r2SCAN+rVV10 with HSE06 band edges predicts that As replacing Ge in cubic Cl₆Cs₂Ge (Fm-3m) (Δμ at the growth limit of lowest defect ΔHf) has a formation energy with the Fermi level at midgap of 0.73 eV.
r2SCAN with HSE06 band edges predicts that a vacancy on the Si sublattice in tetragonal CuInS₄Si (I-4) (Δμ at the growth limit of lowest defect ΔHf) (remark: further charges may be stable) has a ΔEf(q = -4) with the Fermi energy at the VBM of 11.19 eV.